compound; symmetry; system; functional; remark; ΔE_f [eV per atom]
RhPdAs; P4/nmm, No. 129; -; r2SCAN; -; -0.50
LiZrAu₄; F4̄3m, No. 216; -; MACE-MPA-0 (machine-learned potential); -; -0.19
Hf₃Co₆B₃SiGe₂; Fmm2, No. 42; -; r2SCAN+rVV10; -; -0.54
InGa₂TeSe₂; Cm, No. 8; atomically thin sheet, layer number N = 1; rev-vdW-DF2; -; -0.38
Ti4IrAu; P4/mmm; -; vdW-DF-C09; doubtful: it includes the strain energy of another functional's geometry; -0.56
Sc₃CoIn; P6₃/mmc, No. 194; -; PBEsol; -; -0.35
MoSSe; Pnnm; -; rVV10; -; -0.78
Cs₄Li₃AgTi₂Te₈; C2, No. 5; -; LDA; doubtful: it includes the strain energy of another functional's geometry; -0.94